Simulation summary

With PET-OMat-S (machine-learned potential), we obtain for MoNi5 (P-62m) a stiffness matrix element C44 of 63.06 GPa, a Poisson's ratio (Voigt–Reuss–Hill average) of 0.334, a longitudinal sound velocity vl (polycrystalline) of 5.861 km s⁻¹, a transverse sound velocity vt of the polycrystalline aggregate of 2.924 km s⁻¹ and a θD from the mean sound velocity of 433.1 K.
With AM05, we obtain for the (010) surface of RbC (Pnma) (4.7 Å thick film) (remark: doubtful: it includes the strain energy of another functional's geometry) a specific surface energy of 0.16 J m⁻².